Computed values

Crystal  Case  Method  Remark  Minimum Hf–O bond length [Å]  Length of the longest hafnium–oxygen bond [Å]  Hf–Cl(ads) bond length [Å]
hydroxylated ($\bar{1}$11) surface of monoclinic HfO$_2$ with 2.3 terminal and 2.3 bridging OH groups per nm²  surface Hf atom (bonded to 6 O, and to Cl of the adsorbate; 1.9 Å below the adsorbate-free surface's top heavy atom; one of 2 alike) beside intact adsorbed TiCl4, coverage 0.76 per nm²  r2SCAN+rVV10  a bond of the surface opens  2.01  2.27  2.91